body-centered cubic Au, Ni substitutional, dopant: Ni, 6.25% by PBEsol => average DOS within approximately ±0.4 eV of the Fermi level 0.407 states/eV per atom
Ca3MgPd8 (P1) by PBEsol => average DOS within approximately ±0.4 eV of the Fermi level 0.538 states/eV per atom
W₃SnS₇Se (No. 156), neutral S-site vacancy (site 3 of 7), 36-site supercell by HSE06 (remark: doubtful: the cells may differ in a second way, such as a distortion that only some of them made, so their differences needn't come from the stated change) => average DOS within approximately ±0.4 eV of the Fermi level 0.010 states/eV per atom
In₃SbSe₂ (No. 139) by PBEsol (remark: doubtful) => average DOS within approximately ±0.4 eV of the Fermi level 0.301 states/eV per atom
Mn5Si3-type Y₅Si₃, As atom occupying a Si lattice site, 1 of 12 replaced by PBEsol => average DOS within approximately ±0.4 eV of the Fermi level 0.692 states/eV per atom
Ti4Pt3 (R-3), neutral H interstitial, 28-atom cell by optB86b-vdW => average DOS within approximately ±0.4 eV of the Fermi level 1.065 states/eV per atom
Ti₁₀B₃C₃Si₄ (No. 10) by PBEsol => average DOS within approximately ±0.4 eV of the Fermi level 0.335 states/eV per atom, enthalpy of mixing ΔH_mix from the R3̄m end members Ti₅C₃Si₂ and Ti₅B₃Si₂ -6.147 meV/atom
InAl5N5As (P3m1), neutral N vacancy (site 2 of 5), 36-atom cell by PBEsol => average DOS within approximately ±0.4 eV of the Fermi level 0.217 states/eV per atom
B2 RhAl, Sc atom occupying a Rh lattice site, 1 of 16 replaced by PBEsol => average DOS within approximately ±0.4 eV of the Fermi level 0.371 states/eV per atom
nickel zinc arsenide NiZnAs (No. 216) by HSE03 => average DOS within approximately ±0.4 eV of the Fermi level 0.355 states/eV per atom
Y₂ScNiCu₂Al₃ (No. 38), Au atom occupying a Cu lattice site, 1 of 8 replaced by PBEsol => average DOS within approximately ±0.4 eV of the Fermi level 0.654 states/eV per atom
Mn₂FeRuNi₂Ga₂ (No. 115) by HSE06 => average DOS within approximately ±0.4 eV of the Fermi level 0.198 states/eV per atom, spin polarisation near the Fermi level 49.68 %, largest atomic spin magnetic moment 4.065 Bohr magnetons
La₂PtAl₃ intermetallic (No. 166), Pb atom occupying an Al lattice site, 1 of 12 replaced by r2SCAN => average DOS within approximately ±0.4 eV of the Fermi level 0.540 states/eV per atom
manganese gold carbide Mn₂AuC (No. 166), Li atom occupying an Au lattice site, dopant: Li, 14.3% by PBEsol => average DOS within approximately ±0.4 eV of the Fermi level 0.718 states/eV per atom, spin polarisation near the Fermi level -3.23 %, total spin magnetic moment of the cell 31.78 Bohr magnetons, largest atomic spin magnetic moment 2.214 Bohr magnetons
strontium niobium iron oxide Sr₃NbFe₂O₉ (No. 164), neutral native O interstitial, 45-site supercell by HSE06 => average DOS within approximately ±0.4 eV of the Fermi level 0.080 states/eV per atom, spin polarisation near the Fermi level 100 %, total spin magnetic moment of the cell 27 Bohr magnetons, largest atomic spin magnetic moment 3.976 Bohr magnetons
zirconium titanium palladium oxide ZrTi₂PdO (No. 140) by HSE06 => average DOS within approximately ±0.4 eV of the Fermi level 0.602 states/eV per atom
YAgCuIn intermetallic (No. 216) by PBEsol => average DOS within approximately ±0.4 eV of the Fermi level 0.368 states/eV per atom
zirconium tantalum telluride Zr₃TaTe₈ (No. 166), neutral Te-site vacancy (next to 3 Zr), 24-site supercell by r2SCAN => average DOS within approximately ±0.4 eV of the Fermi level 0.528 states/eV per atom
tantalum niobium silicide TaNb₄Si₃ (No. 15) by HSE06 => average DOS within approximately ±0.4 eV of the Fermi level 0.410 states/eV per atom
ordered Hf₀.₈₇₅Ti₀.₁₂₅C (No. 166), Zr atom occupying a Hf lattice site (site 2 of 4), 1 of 21 replaced by HSE06 => average DOS within approximately ±0.4 eV of the Fermi level 0.102 states/eV per atom
Sr₃Zn₃Ga intermetallic (No. 2), Hg atom occupying a Zn lattice site (next to 2 Zn), 1 of 12 replaced by HSE06 => average DOS within approximately ±0.4 eV of the Fermi level 0.544 states/eV per atom
MgCo intermetallic (No. 227), neutral Co-site vacancy (site 1 of 2), 24-site supercell by LDA => average DOS within approximately ±0.4 eV of the Fermi level 1.103 states/eV per atom, spin polarisation near the Fermi level -47.01 %, total spin magnetic moment of the cell 12.26 Bohr magnetons, largest atomic spin magnetic moment 1.372 Bohr magnetons
NbPd₁₄Au intermetallic (No. 123), neutral antisite Au on the Pd sublattice (site 2 of 5), 32-site supercell by optB88-vdW => average DOS within approximately ±0.4 eV of the Fermi level 1.051 states/eV per atom
platinum telluride PtTe₂ (No. 12) by vdW-DF2 => average DOS within approximately ±0.4 eV of the Fermi level 0.374 states/eV per atom